Computed values

HSE06//r2SCAN+rVV10 gives a slab of GaN(0001) passivated with OH on ¾ of its uppermost Ga atoms and H<sub>2</sub>O on the remaining ¼, after one-for-one replacement of OH by F to a coverage of 5.7 F/nm² (1.05 nm² cell) (remark: the polar slab has an unscreened field; the starting surface has a lower form) a highest occupied level of the slab's upper half (relative to vacuum) of -8.23 eV and a lowest unoccupied level of the slab's upper half (relative to vacuum) of -4.00 eV. a collision-limit estimate on ωB97M-V//PBE0-D3(BJ) predicts that the gas-phase reaction Ru(hfac)2(CO)2 → Ru(hfac)(CO)2 + hfac (hfac: hexafluoroacetylacetonato) (remark: not checked against measurements) has a log10 of an upper bound on the high-pressure rate constant in s⁻¹ (200 °C) of -14.9, a log10 of an upper bound on the high-pressure rate constant in s⁻¹ (300 °C) of -8.4 and a log10 of an upper bound on the high-pressure rate constant in s⁻¹ (400 °C) of -3.8. ωB97M-V/SMD//B3LYP-D4 gives the second transition state in the aqueous cleavage of the Si-Si bond of Si(SiH3)(SnH3)(OH)-SiH3 (a cluster model of SiGeSn) by OH⁻ (3 further explicit waters, etchant at 1 mol/L, associative path; at this point: Si-Si breaks) a Si-Si Wiberg bond order (bond to the leaving group) of 0.34, an intrinsic atomic orbital charge on the central Si of 0.93 e and an intrinsic atomic orbital charge on the leaving Si of -0.15 e. DD-PBE0 gives one Cl atom replacing one O atom in amorphous Ga-Zn oxide (Ga:Zn atomic ratio 1:5) (at an O site originally bonded to Ga at 1.84 Å, Zn at 1.96 Å, Zn at 2.06 Å, Zn at 2.15 Å) (remark: a learned potential made the glass; not checked against measurements; one site in one model; the ion has left its site, so it's more like an interstitial near a neutral vacancy) a transition level below conduction band (+1/-1) of 0.48 eV. HSE06 gives the phosphorus–carbon complex (P<sub>Si</sub>–C<sub>O</sub>) in quartz (silica) (P3<sub>2</sub>21, no. 154) (charge +1, spin 1, about C1 symmetry, nucleus: Si with 3 O at 1.60 to 1.61 Å and 1 C at 1.82 Å, 1.82 Å from the atom with the most spin) a net spin on the atom (in its Voronoi cell) of 0.018 electrons, a net s spin on the atom (in its PAW sphere) of -0.007 electrons, a net p spin on the atom (in its PAW sphere) of -0.009 electrons and a net d spin on the atom (in its PAW sphere) of 0.010 electrons. r²SCAN predicts that a Zn atom (bonded to 4 O; to 5 O without the defect; 2.17 Å from the defect) at an O vacancy (charge +2; the missing O was bonded to 2 Ga and 1 Zn; nearest metals Zn at 2.2 Å, Ga at 2.3 Å, Ga at 2.6 Å, Zn at 3.3 Å and Zn at 3.5 Å) in amorphous In-Ga-Zn oxide (In:Ga:Zn = 1:2:1) (remark: such values missed their lab check; a learned potential made the glass) has a quadrupole coupling C_Q of ⁶⁷Zn of -25.8 MHz and a field-gradient asymmetry η of 0.57. optB88-vdW on rev-vdW-DF2 geometries predicts that an ordered monolayer of the thiol C8H18S (R-SH → RS* + ½ H2, R = octyl) on bare Ru(0001) (5.29 molecules per nm², 1 per cell) (remark: not checked against measurements; noisy by about 0.05 eV) has a work function of the uncoated surface of 5.32 eV. HSE06 predicts that a V_O+2H complex in a-InGaO (In:Ga = 2:1) (8 sampled sites that can trap electrons, Fermi level at the conduction band minimum) (remark: a learned potential made the glass; not checked against measurements) has a share of sites whose stable charge is +2 of 100 %. optB88-vdW//rev-vdW-DF2 predicts that SiF2I2* ⟶ SiFI2* + F* at the Si-terminated (011) facet of RhSi (MnP structure type, lattice constants b < a < c) (remark: the same calculation in rev-vdW-DF2 missed its lab check; the path may rise further; only an estimate, as no saddle converged; further bonds break past the saddle) has an activation barrier from the adsorbed reactant of 0.13 eV and an energy of the transition state relative to the gas-phase reactant of -0.63 eV. optB88-vdW//rev-vdW-DF2 predicts that the reaction O2* → 2 O* on Ni/Si-terminated NiSi(010) (axes b < a < c) (remark: the same calculation in rev-vdW-DF2 missed its lab check; it probably has a faster way to split; no saddle was found on the path) has an energy of the proposed path's top above the adsorbed reactant of 0.00 eV and an energy of the proposed path's top relative to the gas-phase reactant of -3.36 eV. r2SCAN+rVV10//rev-vdW-DF2 predicts that CH<sub>2</sub>CC adsorbed on Ni-terminated δ-Ni<sub>2</sub>Si(100) (axes b < a < c) (remark: the same calculation in rev-vdW-DF2 missed its lab check) has a formation energy (against CH4(g) and H2(g)) of 4.61 eV. rev-vdW-DF2//r2SCAN+rVV10 gives the ligand transfer F* + SiCl2(CH3)2 → Cl* + SiFCl(CH3)2, which hands Cl to a top Al atom (originally bonded to 4 F and 2 O) on amorphous AlOF (a-AlOF) (1.39 nm² cell) (remark: r2SCAN+rVV10 missed its lab check on barriers; a higher saddle may lie on the way; one site of one small amorphous model; the barrier may be largely the molecule's release from another site; the starting site has a lower form) an activation barrier (from the adsorbed state) of 1.22 eV, a transition-state energy (relative to the separated reactants) of 0.52 eV, a reverse barrier (from the adsorbed products) of 1.60 eV and an overall barrier (largest rise from any state to a later one, desorption included) of 1.22 eV.